Computed values

Ga4PdMn (I4/mmm), double counting: fixed, bands: pbesol, kelvin: 600 / PBEsol+DMFT at 600 K with a fixed double counting / percentage of magnetic-ion-derived states at the poorer edge of the DMFT gap Eg, reported as 0 if Eg is zero or set by a wide band 0.00 %
Ti3Se4 (P6_3/m), double counting: fixed, bands: r2scan, kelvin: 600 / r2SCAN+DMFT at 600 K with a fixed double counting / percentage of magnetic-ion-derived states at the poorer edge of the DMFT gap Eg, reported as 0 if Eg is zero or set by a wide band 0.00 %